First-principles data

We ran HSEsol on KLi₂NbS₄ (I4̄2m) and found that its volume per atom is 23.0 Å3/atom.
When NiW₄S₈ (P2₁/m) is calculated with r2SCAN, the volume per atom is 17.9 Å3/atom.
When Na₂MgSbI (P4/nmm) is calculated with optB86b-vdW, the volume per atom is 29.9 Å3/atom.
We ran r2SCAN on Cd₄Ge₃SiP₈ (P4̄) and found that its volume per atom is 22.1 Å3/atom.
We ran r²SCAN+rVV10 on NaHfTa₄Bi (P4/nmm) and found that its volume per atom is 21.7 Å3/atom.
We ran r2SCAN on Ta3AgAl2C (Fd-3m) and found that its volume per atom is 14.8 Å3/atom.
We ran r2SCAN on Ca₄SiS₂ (Cmcm) and found that its volume per atom is 26.4 Å3/atom.
When Sr8Ca8Y7Ru8O45(BO3) (P1) is calculated with r2SCAN, the volume per atom is 13.3 Å3/atom.
When Ca₈PdGe₁₁O₃₂ (C2/m) is calculated with HSE06, the volume per atom is 11.7 Å3/atom.
We ran r²SCAN+U+rVV10 on MnAlReO₇ (P3̄) and found that its volume per atom is 11.3 Å3/atom.
We ran r²SCAN+rVV10 on Rb₈BaLa₆HfO₁₆ (C2/m) and found that its volume per atom is 19.1 Å3/atom.
We ran r2SCAN on Sr₂Ru₂Al₂B (I4/mmm) and found that its volume per atom is 22.1 Å3/atom.